DFT results

| Compound | Symmetry | Method | Result |
|---|---|---|---|
| TlCoHfS3 | P2_1/m | DFT (r2SCAN) | maximum integrated spin magnetization within an atomic sphere 1.72 μ_B |
| AgAu6Sn8 | R-3 | DFT (r2SCAN) | average volume per atom 24.1 Å3/atom |
| Ba5Ho8Zn4O21 | I4/m | DFT (r2SCAN) | Zn–O nearest-neighbor distance 1.97 Å; Ho–O nearest-neighbor distance 2.27 Å; Ba–O nearest-neighbor distance 2.65 Å |
| K6AgSn2 | R-3m | DFT (r2SCAN) | net μ_spin (SOC) 0.36 μB per formula unit |
| NbNi3Se4 | P-43m | DFT (r2SCAN) | shear modulus μ 19.6 GPa; E 51.2 GPa; Poisson's ratio (μ) 0.31; density 5.78 g/cm3; bulk modulus under hydrostatic loading 44.1 GPa; universal elastic anisotropy index 0.85 |
| Y2AgGa3 | Fmmm | DFT (r2SCAN) | real relative permittivity (n² − k²) at 633 nm -2.7; optical dielectric constant (imaginary part, 633 nm) 14 |
| C22H24O2 | P-1 | r²SCAN+rVV10 | average QTAIM charge of C 0.07 e; average QTAIM charge of H 0.03 e; average QTAIM charge of O -1.17 e |
| Ba3LaRuIrO9 | P6_3mc | DFT (r2SCAN) | electron eff. mass (ab plane) 3.4 m_e; electron effective mass along the c axis 41 m_e |
| HfCrIn5 | P4/mmm | DFT (r2SCAN) | calculated energy gap including spin-orbit interaction 0.00 eV |
| Tl3OCl | P6_3/mmc | r²SCAN + spin-orbit coupling | hole-band spin splitting 0.00 meV; valence-band spin-splitting constant 0.00 eV Å; spin splitting of the conduction band 0.00 meV; coefficient α of the linear-in-k spin splitting in the conduction band 0.00 eV Å |
| V4W3Mo4 | I4/mmm | DFT (r2SCAN) | K0 256 GPa |
| FeAs3O9 | Cc | r²SCAN+U | main component Vzz of the EFG tensor at Fe 1.14 ×10²¹ V/m²; electric field gradient asymmetry η at the iron nucleus 0.54 |
| Fe3Nb(PO4)6 | R3 | r²SCAN+U | P–O nearest-neighbor distance 1.52 Å; Nb–O nearest-neighbor distance 1.95 Å; Fe–O nearest-neighbor distance 1.96 Å |
| Nb14RhGa | Cmmm | DFT (r2SCAN) | absorption cross section per unit volume of a small sphere in water from 400 to 700 nm 13 μm²/μm³; absorption cross section per unit volume of a small sphere in water from 700 to 1350 nm 3.2 μm²/μm³ |
| La2Ni4SnP3 | P-4m2 | DFT (r2SCAN) | mean imaginary dielectric constant ε₂ due to interband transitions at wavelengths of 800 to 2500 nm 24 |
| Ca2NiSn3 | Fmmm | DFT (r2SCAN) | main component Vzz of the EFG tensor at Ni -0.70 ×10²¹ V/m²; electric field gradient asymmetry η at the nickel nucleus 0.39; unsigned quadrupole coupling constant (QCC) of Ni 2.75 MHz; max. NQR freq. (Ni) 1.41 MHz |